DFT results

Formula; System; Theory; Remark; Ionization potential [eV]
InS; 2D sheet; r2SCAN; -; 6.68
WSSe; 2D sheet; PBEsol; -; 5.38
WSTe; sheet; HSE06; doubtful; 4.65
ordered Sn₀.₅Ge₀.₅Se; 2D sheet, +2% biaxial strain in its plane; HSE06; doubtful; 5.04
PbSe; sheet, +4.8% biaxial strain in its plane; PBE; -; 4.84
ordered WSe₁.₅Te₀.₅; 2D sheet; PBE; doubtful; 4.75
Al4TeSe2S; sheet, +3% biaxial strain in its plane; PBE; doubtful; 5.66
GaS; 2D sheet, -1.5% biaxial strain in its plane; rev-vdW-DF2; -; 6.32
GaSe; 2D sheet; HSE06@PBE; -; 6.24
Cd₂SnBr₆; 2D sheet; PBE; -; 6.46
Tl₄O₃; 2D sheet, +1% biaxial strain in its plane; HSE06@PBE; -; 5.13
ScSbSeTe₂; 2D sheet, +2% biaxial strain in its plane; HSE06; doubtful; 5.74
CaSnF₂I₂; 2D sheet; LDA; doubtful; 6.03
ordered Hf₀.₅Zr₀.₅Se₂; 2D sheet, +2.4% uniaxial strain in its plane, at right angles to a shortest lattice vector, other dimensions held; PBE; -; 5.52
CoCl₂; 2D sheet, +2% uniaxial strain in its plane, at right angles to a shortest lattice vector; PBE; -; 6.30
ZrSSe; 2D sheet; HSE06+SOC; doubtful; 6.24
SnSSe; 2D sheet; WC; -; 6.14
SnSiSSe₃; 2D sheet; HSE06; doubtful; 6.10
Mo2SeTe3; sheet; HSE06@PBE; doubtful; 5.14
SnPtS₄; 2D sheet, on the lattice of SnPtSe4; PBEsol; -; 6.32
Sb₂Se₂Te; 2D sheet, +0.8% biaxial strain in its plane; HSE06@PBE; doubtful; 5.66
FeCl₃; 2D sheet; r2SCAN; not the ground state; 7.88
PtSSe; sheet; PBEsol; doubtful; 6.33
ordered GaTe₀.₅Se₀.₅; 2D sheet; HSE06@PBE; doubtful; 5.87